Q: What does PBE0-D3(BJ)/SMD//B3LYP-D4 with 12 explicit outer waters give for the conversion of aqueous [Zn(H2O)6]²⁺ to [Zn(NO3)(H2O)5]⁺ by uptake of NO3⁻ and loss of H2O (ligand, in any protonation state: nitrate) (remark: the same calculation in ωB97M-V/SMD missed its lab check; the method's mean absolute error on like measurements is 2.2 log units)?
A: The log10 of the stability constant at 25 °C is 1.1.

Task: estimate the ωB97M-V//ωB97X-D3(BJ) result for the gas-phase dissociation InBr3(py)⁻ → InBr3⁻ + pyridine (py: pyridine) (remark: not checked against measurements).
Answer: ΔE_diss(0 K) 0.24 eV